Within r²SCAN+rVV10, Ti on Ga's site in GaAlSb2 [P-4m2] (an ordered alloy) is found to have a Ti–Sb nearest-neighbour bond length for charge +1 of 2.69 Å, a Δr(Ti) from the lattice site, q = +1 of 0.06 Å, a Ti–Sb nearest-neighbour bond length for charge 0 of 2.71 Å, a Δr(Ti) from the lattice site, q = 0 of 0.04 Å, a Ti–Sb nearest-neighbour bond length for charge -1 of 2.73 Å and a Δr(Ti) from the lattice site, q = -1 of 0.02 Å.